BaCu3O4 [Cmmm], +3% biaxial strain parallel to (010), zero out-of-plane strain by r2SCAN → largest spin moment on one atom 0.569 μB, energy relative to the unstrained cell 16.90 meV/atom, mean in-plane stress, positive in tension 5.652 GPa
CsErS2 [R-3m] by LDA (VWN) → largest spin moment on one atom 2.688 μB
KGdTe2 [R-3m] by TASK → largest spin moment on one atom 6.785 μB
CaFeOS [P21], +1.2% biaxial strain parallel to (100) by HISS → largest spin moment on one atom 3.379 μB, energy relative to the unstrained cell 2.302 meV/atom, mean in-plane stress, positive in tension 1.710 GPa